Computed values

compound & space group & functional & remark & result \\
\hline
trigonal rubidium chromium oxide (Rb$_2$Cr$_3$O$_6$) & P$\bar{3}$1m, #162 & r²SCAN+U & the magnetic order is undecided & highest magnetic moment on any atom 2.32 Bohr magnetons; spontaneous magnetization 0.62 T; absolute spin polarisation at the Fermi level 100 %; energy gain of the FM state over the most stable alternative spin configuration 0.0 meV per magnetic atom \\
hexagonal lithium iron ruthenium oxide (Li$_2$Fe$_3$RuO$_8$) & P6$_3$mc, #186 & r²SCAN+U & - & highest magnetic moment on any atom 3.90 Bohr magnetons; spontaneous magnetization 0.98 T; energy gain of the FM state over the most stable alternative spin configuration -154 meV per magnetic atom \\
monoclinic francium rubidium vanadium fluoride (Fr$_2$Rb$_2$V$_3$F$_{10}$) & C2/m, #12 & r²SCAN+U & - & highest magnetic moment on any atom 2.22 Bohr magnetons; spontaneous magnetization 0.00 T; energy gain of the FM state over the most stable alternative spin configuration -77 meV per magnetic atom \\
rhombohedral sodium iron oxide (NaFeO$_3$) & R$\bar{3}$, #148 & DFT-PBE & - & highest magnetic moment on any atom 2.05 Bohr magnetons; spontaneous magnetization 0.00 T; energy gain of the FM state over the most stable alternative spin configuration -149.6 meV per magnetic atom \\
tetragonal potassium cobalt palladium fluoride (K$_2$CoPdF$_6$) & P4/mmm, #123 & r²SCAN+U & - & highest magnetic moment on any atom 2.58 Bohr magnetons; energy gain of the FM state over the most stable alternative spin configuration -187 meV per magnetic atom \\
Ti6InBi & Pm-3 & DFT-PBE & - & highest magnetic moment on any atom 0.13 Bohr magnetons; spontaneous magnetization 0.09 T; absolute spin polarisation at the Fermi level 12 %; energy gain of the FM state over the most stable alternative spin configuration 1 meV per magnetic atom \\
NiMnCr2O6 & R3 & r²SCAN+U & - & highest magnetic moment on any atom 2.95 Bohr magnetons; spontaneous magnetization 0.85 T; energy gain of the FM state over the most stable alternative spin configuration -32 meV per magnetic atom \\
cubic molybdenum chloride (MoCl$_3$) & Pm$\bar{3}$m, #221 & r²SCAN+U+rVV10 & - & highest magnetic moment on any atom 2.11 Bohr magnetons; spontaneous magnetization 0.00 T; energy gain of the FM state over the most stable alternative spin configuration -128 meV per magnetic atom \\
cubic NiBa$_2$SbO$_6$ & Fm$\bar{3}$m, #225 & r²SCAN+U & - & highest magnetic moment on any atom 1.52 Bohr magnetons; spontaneous magnetization 0.09 T; absolute spin polarisation at the Fermi level 97 %; energy gain of the FM state over the most stable alternative spin configuration 45.3 meV per magnetic atom \\
LaMnOTe & P21/m & r²SCAN+rVV10 & the magnetic order is undecided & highest magnetic moment on any atom 3.72 Bohr magnetons; spontaneous magnetization 0.00 T; absolute spin polarisation at the Fermi level 0.0 %; energy gain of the FM state over the most stable alternative spin configuration -0.7 meV per magnetic atom \\
hexagonal Fe$_2$Cs$_2$O$_3$Se & P6$_3$mc, #186 & DFT (r2SCAN) & - & highest magnetic moment on any atom 3.39 Bohr magnetons; spontaneous magnetization 0.00 T; energy gain of the FM state over the most stable alternative spin configuration -546.6 meV per magnetic atom \\
CoNi5Ir & P1 & DFT (r2SCAN) & - & highest magnetic moment on any atom 2.06 Bohr magnetons; spontaneous magnetization 0.96 T; absolute spin polarisation at the Fermi level 66 %; energy gain of the FM state over the most stable alternative spin configuration 52 meV per magnetic atom \\